Within r2SCAN+rVV10, trigonal ordered Sn0.6Ge0.4S2 [P-3m1, No. 164] is found to have a V/N of 21.8 Å³ per atom. Within SevenNet-0 (machine-learned potential), orthorhombic PtRuO4 [Cmmm, No. 65] ((001)-plane biaxial strain: -2.4%) is found to have a V/N of 10.8 Å³ per atom. orthorhombic Ga2In3MgO8 [Imm2, No. 44] was studied in r2SCAN+D4, where its V/N equals 12.2 Å³ per atom. rhombohedral InLu2Se [R-3m, No. 166] was studied in DFT-PBEsol, where its V/N equals 23.8 Å³ per atom. Within MS-PBEl, Y2CoPtB [P4/mmm] is found to have a V/N of 18.5 Å³ per atom. Within DFT-r2SCAN, CuGaZn [P4/nmm] is found to have a V/N of 15.5 Å³ per atom. YRuAl [P-62m] was studied in DFT-HSE06, where its V/N equals 18.7 Å³ per atom. Within DFT-r2SCAN, tetragonal Cd2AsI [I-42d, No. 122] (3 GPa) is found to have a V/N of 31.5 Å³ per atom. Within PET-MAD-S 1.6 (machine-learned potential), rhombohedral In5N3P2 [R3m, No. 160] is found to have a V/N of 19.2 Å³ per atom. Ba2Mn2Ni2Sb3As [C2] was studied in SevenNet-l3i5 (machine-learned potential), where its V/N equals 23.8 Å³ per atom. Within AM05, tetragonal Mo3NbTa [I4mm, No. 107] is found to have a V/N of 16.1 Å³ per atom. Within PET-OMat-S (machine-learned potential), cubic PtNiGe [F-43m, No. 216] is found to have a V/N of 15.4 Å³ per atom.